DFT results

According to DFT-PBEsol, Sc3CdAg2Sn3 [Amm2] (remark: doubtful) has an average DOS within approximately ±0.4 eV of the Fermi level of 0.476 states/eV per atom.